DFT results

At the DFT (r2SCAN) level, AsCaFe₂P in P4/mmm, tetragonal shows a total magnetic moment per atom of 0.0 μB per atom.
At the DFT (r2SCAN) level, B₂C₃Lu₃Ni₂ in I4/mmm, tetragonal shows a total magnetic moment per atom of 0.0 μB per atom.
According to DFT (r2SCAN), Ba₂InO₆Pu in Fm3̄m, cubic has a total magnetic moment per atom of 0.0 μB per atom.
At the DFT (PBE) level, Hf3Co7B2 in R-3m shows a total magnetic moment per atom of 0.0 μB per atom.
According to r²SCAN+rVV10, RbLa2Br5 in I4/mcm has a total magnetic moment per atom of 0.0 μB per atom.
According to DFT (r2SCAN), KMn₃O₆ in C2/m, monoclinic (remark: the magnetic order is undecided) has a total magnetic moment per atom of 0.0 μB per atom.
According to DFT (r2SCAN), AgKS in Pnma, orthorhombic has a total magnetic moment per atom of 0.0 μB per atom.
At the DFT (r2SCAN) level, ILiMn₂Te₂ in Cmc2₁, orthorhombic shows a total magnetic moment per atom of 0.0 μB per atom.
According to r²SCAN+rVV10, MgNa₂S₂ in P3̄m1, trigonal has a total magnetic moment per atom of 0.0 μB per atom.
According to DFT (r2SCAN), CaSe₂Zr in P6₃/mmc, hexagonal has a total magnetic moment per atom of 0.0 μB per atom.
At the DFT (r2SCAN) level, AsCa₂LaO₆ in Cmc2₁, orthorhombic shows a total magnetic moment per atom of 0.0 μB per atom.
At the r²SCAN+rVV10 level, MgMo₂Nd₂O₁₀ in P2₁/c, monoclinic (remark: 4f moments left out) shows a total magnetic moment per atom of 0.0 μB per atom.
According to hybrid DFT (HSE06), Na₆NbSe₈Ta in Pm, monoclinic has a total magnetic moment per atom of 0.0 μB per atom.
According to DFT (r2SCAN), AlCs₂F₆Na in P6̄m2, hexagonal has a total magnetic moment per atom of 0.0 μB per atom.
At the r²SCAN+rVV10 level, Mn3Cr2S8 in Imm2 shows a total magnetic moment per atom of 0.5 μB per atom.
According to PBE0, BeSO4 in Cc has a total magnetic moment per atom of 0.0 μB per atom.
According to DFT (PBE), Hf₃MgOsRh₃ in P4/nmm, tetragonal has a total magnetic moment per atom of 0.0 μB per atom.
According to DFT (PBE), EuGe₂Sc₂ in I4/mmm, tetragonal has a total magnetic moment per atom of 1.4 μB per atom.
At the HSE06+D3 level, CaN₂Th in I4₁/amd, tetragonal shows a total magnetic moment per atom of 0.0 μB per atom.
According to DFT (r2SCAN), F₆LiRbZr in Cmcm, orthorhombic has a total magnetic moment per atom of 0.0 μB per atom.
At the DFT (PBE) level, ice XI (dihydrogen monoxide) shows a total magnetic moment per atom of 0.0 μB per atom.
At the DFT (r2SCAN) level, Ga₂Rh₂Sr in I4/mmm, tetragonal shows a total magnetic moment per atom of 0.0 μB per atom.
At the r²SCAN+U level, Cr₃Cs₂F₁₀Li in P1̄, triclinic (remark: the magnetic order is undecided) shows a total magnetic moment per atom of 0.7 μB per atom.
According to r²SCAN+rVV10, Cl₅CsRe in P4/mmm, tetragonal has a total magnetic moment per atom of 0.0 μB per atom.